Calculated properties

## TlCu₂Se₂O₁₀ in C2/m
GGA-PBEsol results
shortest O–neighbor distance in the first coordination shell: 1.624 Å
longest center-to-vertex distance in the O coordination polyhedron: 1.878 Å

## ZnMg₅O₆ in C2/m
GGA-PBEsol results
shortest O–neighbor distance in the first coordination shell: 2.091 Å
longest center-to-vertex distance in the O coordination polyhedron: 2.133 Å

## NbScBa₂O₆ in Pmm2, ε_biax = +2.4% in the (010) plane, all other strains zero
GGA-PBEsol results
remark: doubtful
shortest O–neighbor distance in the first coordination shell: 1.854 Å

## SnSiO₄ in P2₁
GGA-PBEsol results
shortest O–neighbor distance in the first coordination shell: 1.614 Å
longest center-to-vertex distance in the O coordination polyhedron: 1.642 Å